Calculated properties

At the r²SCAN level, a vacancy of As next to interstitial H in zinc-blende AlAs (space group F-43m) (charge -2) (remark: such values missed their lab check; one k-point can split like atoms by about 0.3 eV) shows an initial-state As 3d binding-energy shift from the perfect crystal (mean over 2 atoms 2.9 Å from the defect's centre) of -0.91 eV, an initial-state As 3d binding-energy shift from the perfect crystal (one atom 3.3 Å from the defect's centre) of -0.84 eV, an initial-state As 3d binding-energy shift from the perfect crystal (mean over 2 atoms 4.1 Å from the defect's centre) of -0.56 eV, an initial-state As 3d binding-energy shift from the perfect crystal (mean over 2 atoms 4.4 Å from the defect's centre) of -0.74 eV, an initial-state As 3d binding-energy shift from the perfect crystal (mean over 2 atoms 4.7 Å from the defect's centre, the lower in value of 2 sorts there) of -0.49 eV and an initial-state As 3d binding-energy shift from the perfect crystal (one atom 4.7 Å from the defect's centre, the higher in value of 2 sorts there) of -0.36 eV.

According to r²SCAN, a Cu_Ga-Ga_As pair in cubic GaAs (charge state -2) (remark: such values missed their lab check; one k-point can split like atoms by about 0.3 eV) has an initial-state As 3d binding-energy shift from the perfect crystal (mean over 3 atoms 2.9 Å from the defect's centre) of -0.73 eV and an initial-state As 3d binding-energy shift from the perfect crystal (mean over 3 atoms 5.1 Å from the defect's centre) of -0.40 eV.